Q: What does SCAN give for rutile MnF2 (P42/mnm) (+2.4% biaxial strain in the (001) plane) (remark: not the ground state)?
A: The magnetic moment is 1.67 μB per atom.